compound	space group	functional	result
TaFe2Al	P4/mmm	HSE06	elastic stiffness constant C44 152.2 GPa; Hill-averaged Poisson ratio 0.210; longitudinal acoustic velocity (polycrystalline average) 6.493 km/s; aggregate shear-wave velocity V_S 3.936 km/s; Debye temperature Θ_D from the average sound velocity 554.6 K
NiHgC₆N₆	No. 225	SG4	elastic stiffness constant C44 4.12 GPa; Hill-averaged Poisson ratio 0.440; longitudinal acoustic velocity (polycrystalline average) 5.000 km/s; aggregate shear-wave velocity V_S 1.639 km/s; Debye temperature Θ_D from the average sound velocity 197.6 K
NaBa2PtO6	P4/mmm	SevenNet-0 (machine-learned potential)	elastic stiffness constant C44 24.62 GPa; Hill-averaged Poisson ratio 0.349; longitudinal acoustic velocity (polycrystalline average) 4.533 km/s; aggregate shear-wave velocity V_S 2.185 km/s; Debye temperature Θ_D from the average sound velocity 297.9 K
Sr₃Bi₂Se₄Te₂	No. 166	SevenNet-l3i5+D3(BJ) (machine-learned potential)	elastic stiffness constant C44 28.10 GPa; Hill-averaged Poisson ratio 0.297